At the r2SCAN level, a Ba₄OF₆(201) slab (P4₂/nmc, #137) shows a surface energy of 0.37 J m-2.
According to r2SCAN, a Zr₃Tc₂Zn(10-13) slab (P-3m1, #164) has a surface energy of 2.12 J m-2.
According to r2SCAN, a Sr₃ZnSb₂O₉(0001) slab (P-3m1, #164) (remark: perhaps lowered by a distortion) has a surface energy of 1.18 J m-2.
At the r2SCAN level, an ordered Mg₀.₇₅Zn₀.₂₅S(230) slab (Pmn2₁, #31) shows a surface energy of 0.59 J m-2.
According to r2SCAN, the (111) surface of Fe8Co2Cu (C2/m) has a surface energy of 2.57 J m-2.
At the r2SCAN+rVV10 level, the (011) surface of Ra2GaSbS5 (Pnma) shows a surface energy of 0.36 J m-2.
According to r2SCAN, a Sr₂Zn₃Sn₆(151) slab (Cmcm, #63) has a surface energy of 0.63 J m-2.
According to r2SCAN, a Rh₂MnPb(111) slab (Fm-3m, #225) has a surface energy of 1.51 J m-2.
According to r2SCAN+rVV10, an anti-Ruddlesden–Popper Ba₄As₂O(001) slab (I4/mmm, #139) has a surface energy of 0.51 J m-2.
At the r2SCAN+U level, a NiAsO₃(10-10) slab (P-31m, #162) shows a surface energy of 0.82 J m-2.
At the r2SCAN+rVV10 level, the (22-1) surface of elemental phosphorus (P) (C2/m, #12) shows a surface energy of 0.15 J m-2.
According to r2SCAN, a CrMnSi₂(210) slab (P2₁, #4) has a surface energy of 2.01 J m-2.
At the r2SCAN level, a TbFe₂Al(0001) slab (P-3m1, #164) shows a surface energy of 1.71 J m-2.
According to r2SCAN, a BaSc₂F₈(403) slab (C2, #5) has a surface energy of 0.55 J m-2.
At the r2SCAN level, a TaCo₄Be₃(100) slab (P4/mmm, #123) (spin-unpolarized) shows a surface energy of 2.93 J m-2.
At the r2SCAN level, the (01-12) surface of lead silicofluoride (PbSiF₆) (R-3, #148) shows a surface energy of 0.19 J m-2.